compound, symmetry, case, method, electron work function [eV]
yttrium monochloride, "R-3m, #166", "2D slab, 2-layer slab", DFT (LDA), 5.03
ZrTi5N6, "C2/m, #12", "(100) slab, 19.2-Å-thick slab", DFT-PBEsol, 3.05